Calculated properties

MoTe2(0001) [P6_3/mmc] deposited on GeSb2Te4(0001) [R-3m] was studied in r²SCAN+rVV10, where its work of interfacial separation equals 0.273 J/m^2, its shortest nearest-neighbour distance across the interface equals 3.77 Å and its interface dipole equals 0.000297 eV. Within r²SCAN+rVV10, AgI(111)B [F-43m] deposited on MoTe2(0001) [P6_3/mmc] is found to have a work of interfacial separation of 0.248 J/m^2, a shortest nearest-neighbour distance across the interface of 2.80 Å and an interface dipole of 0.990 eV. Within HSE06 + spin-orbit coupling, the InP/In0.75Al0.25As0.5P0.5 heterojunction, (001) orientation, at the in-plane lattice constant of InP is found to have an electron barrier from InP into In0.75Al0.25As0.5P0.5 of 0.103 eV, a hole barrier from InP into In0.75Al0.25As0.5P0.5 of -0.110 eV, a computed energy gap of InP of 1.38 eV and a computed energy gap of In0.75Al0.25As0.5P0.5 of 1.38 eV. Within r2SCAN, monoclinic SnHf3O8 [P2] is found to have a minimum coincidence cell area A_min on Si(111) (misfit ≤ 2%) of 180 Å² and an in-plane strain for the best simple epitaxial match to the silicon (111) substrate of 7.7 %.